Simulation summary

According to RPBE//r2SCAN+rVV10, the etch step (*Ge)2(*GeF)SiF + HF(g) → (*Ge)2SiF2 + *GeHF (HF breaking the Si-Ge dimer bond; Ge in place of three of the site's Si neighbours) on Si(100)-(2×1) slab fully F-capped at the dimers, one F per dimer atom (1.18 nm² cell) (remark: not checked against measurements) has a binding energy of the reactant on the surface before reaction (negative if bound) of -0.04 eV and a reaction energy from the separated reactants to the product of -0.85 eV.
At the PBE0-D3(BJ)//ωB97X-D3(BJ) level, the SiHFBr + F channel of gas-phase SiHF<sub>2</sub>Br dissociation (remark: not checked against measurements) shows a D_0 of 6.48 eV.
At the harmonic transition-state theory on rev-vdW-DF2 level, the reaction Mo(CH2CHCH2)Cp(CO)2* → Mo(CH2CHCH2)(CO)2* + (Cp)* on Mo(110) precovered with 2.9 CH2CHCH2 per nm² (1.75 nm² cell) (remark: this method missed its lab check on clean surfaces' barriers; the layer rearranges into a higher form than its reference, and a lower one may exist; an adsorbed state may be short-lived; the search may have missed a lower arrangement of the layer; a lower path may have been missed; only an estimate, as no saddle converged; may be too fast, as any rise to the separated fragments isn't counted; DFT didn't follow the whole path) shows a log10 of the forward rate coefficient in s⁻¹ at 200 °C of -14.6, a log10 of the forward rate coefficient in s⁻¹ at 300 °C of -9.4 and a log10 of the forward rate coefficient in s⁻¹ at 400 °C of -5.7.
At the r2SCAN+rVV10 level, one He atom in amorphous Al2O3 (at one cell's lowest site, centred 2.34 Å from the nearest atom of the undisturbed glass, closest contact He to Al 2.36 Å, at rest) (remark: a learned potential made the glass) shows a harmonic vibrational frequency of the guest's highest mode with the glass atoms frozen of 420 1/cm, a 2nd highest guest harmonic frequency in the frozen-host approximation of 280 1/cm and a rigid-host harmonic frequency ω of guest mode 3 (in descending order of frequency) of 180 1/cm.
At the RPBE//r2SCAN+rVV10 level, the reaction SiMe3(NMe2) → SiMe3* + NMe2* (dissociative adsorption) on bare monoclinic HfO2(-111) (1.31 nm² cell) (remark: r2SCAN+rVV10 missed its lab check on barriers) shows a forward reaction barrier from the adsorbed state of 0.81 eV, a ΔE<sub>TS</sub> with reactants at infinite separation as reference of 1.11 eV, a reverse activation energy of 0.58 eV and an energetic span δE, max(E<sub>j</sub> − E<sub>i</sub>) with state j after state i of 1.11 eV.
According to HSE06, the complex formed by an As-for-Si substitution and a C vacancy defect in 4H-SiC (P6<sub>3</sub>mc) (4H polytype, charge +2, spin 1/2, on the hexagonal site of C and the hexagonal site of Si, about C3v symmetry, nucleus: C with 3 Si at 1.89 to 1.90 Å and 1 As at 1.95 Å, 1.95 Å from the atom with the most spin, mean of 3 alike) has a ¹³C hyperfine tensor eigenvalue with the smallest absolute value of 9.28 MHz, an A(¹³C) principal value (second largest in magnitude) of 9.46 MHz, a largest-magnitude principal value of the ¹³C hyperfine tensor of 24.6 MHz and a core-polarization contribution to the ¹³C isotropic hyperfine coupling constant of -4.92 MHz.
According to HSE06, a Ta-for-Y substitution in cubic Y<sub>2</sub>O<sub>3</sub> (Ia-3) (on the 24d site with 6 O neighbours at a mean 2.28 Å, with the pure elements as reservoirs) (remark: a hybrid suits this metal reservoir poorly; not checked against measurements) has an E<sub>form</sub> (E<sub>F</sub> at midgap) of 1.06 eV, a thermodynamically stable charge state at E<sub>F</sub> = E<sub>VBM</sub> + E<sub>g</sub>/2 of 2 e, a formation energy (charge +2, Fermi level at VBM) of -4.59 eV, a formation energy (charge +1, Fermi level at VBM) of 0.07 eV, a formation energy (charge 0, Fermi level at VBM) of 4.73 eV and a formation energy (charge -1, Fermi level at VBM) of 9.92 eV.
According to ωB97M-V//PBE0-D3(BJ), the gas-phase reaction SiCl3(NHEt) → SiCl3(NH2) + C2H4 (remark: not checked against measurements) has an enthalpy of activation at 298 K (one step) of 308.5 kJ/mol, a single-step Gibbs free energy barrier at 298 K and 1 bar of 309 kJ/mol, a single-step Gibbs free energy barrier at 500 K and 1 bar of 309 kJ/mol and a single-step Gibbs free energy barrier at 700 K and 1 bar of 308 kJ/mol.
According to PBEsol on rescaled r2SCAN geometries, a free-standing 1.77 nm thick (10-10) film of WC (P-6m2) (14 atomic layers, unlike faces with the top one C-terminated, 300 K, current along [0001]) (remark: not checked against measurements; functionals differ widely on its moments) has a ballistic-limit G/W of 11.9 G₀/nm, a specific ballistic conductance G<sub>b</sub>/A of 0.524 ×10¹⁵ S/m², a ballistic conductance per unit area relative to bulk of 2.14 and a conductivity normalised by its bulk value at the same constant τ of 1.63.
According to PBE0-D3(BJ)//ωB97X-D3(BJ), the reactant complex of the gas-phase protolysis Al(CH3)2Cl + HCOOH → Al(HCOO)(CH3)Cl + CH4 (singlet) (remark: not checked against measurements) has an enthalpy at 298 K with respect to the infinitely separated reactants of -114.3 kJ/mol.
According to PBEsol, the A step (close-packed, with a square microfacet) on the (111) surface of Al (Fm-3m) (unreconstructed, one layer high, from the vicinal (335) surface with terraces 9.0 Å wide) has a decrease in step formation energy per step period upon structural relaxation of 26 meV, a number of missing neighbors within 3.41 Å per step period, in excess of those of the terraces of 2, a unit cell length along the step edge of 2.84 angstrom and a step height h of 2.32 angstrom.
According to scalar-relativistic r2SCAN, the H–Ge pair (neutral atoms, isolated) (lowest electronic state found, the interaction energy over the bare nuclei's repulsion) (remark: not checked against measurements) has a screening function at an interatomic distance of 1.2 Å of -0.00271 and a screening function at an interatomic distance of 1.3 Å of -0.00579.
At the ωB97M-V//r2SCAN+rVV10 level, the reaction In(CH3)3(g) + NH2* → NH(In(CH3)2)* + CH4(g) (exchange with a surface group; the two bonds swap partners) at a surface Al atom on otherwise clean AlN(10-10) surface (a neighbouring N bears H, 1.23 nm² cell) (remark: not checked against measurements; the reference surface relaxed to a lower form; the surface rearranged as it relaxed) shows a pre-reaction adsorption energy, negative when bound of -2.48 eV.
According to scalar-relativistic r2SCAN, the Ge–Mo pair (neutral atoms, isolated) (lowest electronic state found, classical scattering by the repulsive part of the potential, Ge striking Mo at rest, by laboratory energy) (remark: not checked against measurements) has a nuclear stopping power per unit atomic number density at 176 eV of 377 eV Å², a nuclear stopping power per unit atomic number density at 527 eV of 701 eV Å², a nuclear stopping power per unit atomic number density at 1757 eV of 1260 eV Å² and a nuclear stopping power per unit atomic number density at 5271 eV of 2040 eV Å².
At the optB88-vdW//rev-vdW-DF2 level, the CHCF<sub>2</sub> adsorbate on Ir(111) (remark: the same calculation in rev-vdW-DF2 missed its lab check) shows a ΔE<sub>form</sub> with CH<sub>4</sub>, HF and H<sub>2</sub> gases as the energy reference of 2.63 eV.
At the scalar-relativistic r2SCAN level, the Se–Hg pair (neutral atoms, isolated) (lowest electronic state found, classical scattering by the repulsive part of the potential, Hg striking Se at rest, by laboratory energy) (remark: not checked against measurements) shows a nuclear stopping power per unit atomic number density at 354 eV of 708 eV Å², a nuclear stopping power per unit atomic number density at 1062 eV of 1400 eV Å², a nuclear stopping power per unit atomic number density at 3540 eV of 2670 eV Å² and a nuclear stopping power per unit atomic number density at 10620 eV of 4410 eV Å².